| Compound | Space group | Case | Functional | Remark | Result |
|---|---|---|---|---|---|
| Ca$_{5}$Sn$_{2}$Sb (calcium tin antimonide) | #140 | - | r²SCAN | - | lattice constant a 8.147 Å; lattice constant c 15.07 Å |
| Ba2Ag4BiAs3 | P-4m2 | neutral As vacancy (4-fold site), 30-atom cell, from the pure elements | BEEF-vdW | doubtful: it includes the strain energy of another functional's geometry | defect formation energy 0.40 eV |
| Mg-Ag-Bi compound Mg$_{4}$Ag$_{5}$Bi | #123 | - | r²SCAN | - | computed band gap 0.00 eV |
| Ca2In5Ga | I4/mmm | - | r²SCAN | - | lattice constant a 6.500 Å; lattice constant c 9.392 Å |
| Ba-Cd-Bi compound Ba$_{2}$CdBi$_{2}$ | #36 | - | HSE | - | energy of formation -0.93 eV per atom |
| Co-Ni-Cu compound CoNiCu$_{2}$ | #156 | - | r²SCAN | without LO-TO splitting | top optical phonon 284 cm⁻¹ |
| TiCrC$_{2}$ (titanium chromium carbide) | #194 | neutral point defect V$_\text{Cr}$, 32-atom supercell | HSE | - | density of states within about 0.4 eV of the Fermi level 0.218 states/eV per atom |
| Sr-Ag-In compound SrAgIn$_{2}$ | #166 | (11$\bar{2}$0) surface, 9.3 Å thick | r²SCAN | - | work function 3.69 eV |